Simulation summary

[r²SCAN] Rb6Cu3MnTa2Se4S8 (#70), (0 0 1) slab: VBM depth below vacuum = 4.40 eV
[r²SCAN] ScHf2ZrC2N2 (R-3m): ρ = 9.31 g/cc, decomposition energy (negative if stable) = 7 meV/atom, cohesive energy of the solid = 7.53 eV atom⁻¹, DOS(EF) = 0.13 per eV per atom
[r2SCAN+U] MgZnMo4O8 (#216): magnetization M = 0.00 Bohr magnetons per atom
[the study of adsorption in HSE06 (starting from r2SCAN's structures)] AgBiMnTeO6 (#4), (1 0 -2) slab, slab: large: energy of adsorption of CO from the Heyd–Scuseria–Ernzerhof (HSE06) functional = -0.59 eV
[r²SCAN] Ti3Pd5In (#129): magnetization M = 0.00 Bohr magnetons per atom
[r2SCAN+U+rVV10] Cu15O8 (#166): ρ = 6.05 g/cc, decomposition energy (negative if stable) = 51 meV/atom, DOS(EF) = 0.39 per eV per atom
[r2SCAN+rVV10] CdAl3SnAs5 (#4): calculated minimum direct band gap = 1.29 eV
[r²SCAN] Hf3NbC3N (#221): V/N = 11.9 Å³/atom
[r2SCAN+rVV10] Ti3Au2ZnGa6 (#123): G-modulus = 60 GPa, Young's modulus = 156 GPa
[r2SCAN+rVV10] ZnInAsSe (#160): V/N = 25.5 Å³/atom
[r²SCAN] Mg2VO4 (#91), (0 0 1) slab, on: anion: ΔE_H* (anion site) = -0.59 eV
[r²SCAN] Ni(C4H6N8)(N3)2 (P-1): G-modulus = 7 GPa, Young's modulus = 18 GPa
[r2SCAN+rVV10] SrSn2Bi (#166), neutral missing Bi atom, Bi-rich limit: defect formation energy = 0.45 eV
[r²SCAN] ScRh6SiAs3 (#187), H in an interstitial position: interstitial hydrogen binding energy = -0.47 eV, relaxation volume of one H interstitial = 3.1 Å³, M_tot(host cell + one H atom) − M_tot(host cell) = 0.00 μB
[r2SCAN+rVV10] Zr4Te9 (R-3m): V/N = 31.1 Å³/atom
[r²SCAN] NiPd3Hg2Al3 (#38), (0 0 1) slab, slab: large: r²SCAN ΔE_ads(H) = 0.34 eV, r²SCAN ΔE_ads(O) = 1.74 eV, r²SCAN adsorption energy difference ΔE_H* − ΔE_O* = -1.40 eV